First-principles data

Calculations on a bismuth atom occupying an iridium lattice site in IrGe4 (iridium germanide) (space group P3121, #152) (substitution level 1/6) with HSE06 yield an electronic DOS in a window of about ±0.4 eV centered on the Fermi energy of 0.240 states/eV per atom.
With RPA@r2SCAN, we obtain for SrSiSO2 (space group P4/mmm, #123) (remark: doubtful: the cell and its end members may not have kept one structure) an alloy formation enthalpy from the Pm-3m parent compounds SrSiO3 and SrSiS3 of 365.8 meV per atom.